First-principles data

hybrid DFT (HSE06) gives Fe3Ga2Nb(10-10) in P-3m1 (7.1 Å thick film) a calculated band gap of 0.00 eV.
DFT-PBEsol gives Au4Nb in I4/mmm a calculated band gap of 0.00 eV.
r2SCAN+SOC gives Ta2NbRu2Cu in P4mm a calculated band gap of 0.00 eV.
DFT-PBEsol predicts that AgAuN2O6 in P2 has a calculated band gap of 1.16 eV.
hybrid DFT (HSE06) predicts that AgLaYZn(110) in F-43m (12.9 Å thick film) has a calculated band gap of 0.00 eV.
DFT-PBEsol gives Sn2SrTe3(110) in Pmc2_1 (8.0 Å thick film) a calculated band gap of 0.88 eV.
DFT (r2SCAN) gives the (010) surface of Ga2SSeTe in Cc (6.9 Å film) a calculated band gap of 1.38 eV.
DFT (r2SCAN) gives Co2N(100) in Pnnm (6.3 Å thick film) a calculated band gap of 0.00 eV.
vdW-DF-C09 gives ordered InSbSe0.75S0.25 in Cm a calculated band gap of 0.85 eV.
HSEsol predicts that the (110) surface of WFe2Al in P4/mmm (4.0 Å film) has a calculated band gap of 0.00 eV.
DFT (r2SCAN) gives Al3Nb2Zn(10-10) in P6_3/mmc (4.4 Å thick film) a calculated band gap of 0.00 eV.
HISS+SOC gives the (010) surface of SrV2O6 in C2/m (7.3 Å film) a calculated band gap of 4.79 eV.
sX-LDA predicts that Al2Te3 in Cc has a calculated band gap of 1.82 eV. Measurements on Al2Te3 (phase not stated) find a band gap of 2.4 eV.
DFT-PBEsol predicts that a (100)-cut slab of PtSi (t ≈ 8 Å, outermost Si atoms replaced with Al) has a calculated band gap of 0.00 eV.
hybrid DFT (HSE06) predicts that a (11-20)-cut slab of Au4InMgSc2 (≈12-Å-thick layer, film plane {110} in the underlying cubic frame, outermost In exchanged for Al) has a calculated band gap of 0.00 eV.
DFT (r2SCAN) predicts that the (110) surface of Sc4ZrRh5 in P4/mmm (6.8 Å film) has a calculated band gap of 0.00 eV.